In4TeSe2S [P3m1, No. 156]
functional: MACE-MPA-0+D3(BJ) (machine-learned potential)
remark: without LO-TO splitting
highest Γ-point phonon frequency: 251 cm⁻¹

Cu4KAs2 [R-3m, No. 166]
functional: DFT (PBE)
DOS within ~0.2 eV of EF: 0.285 states/eV per atom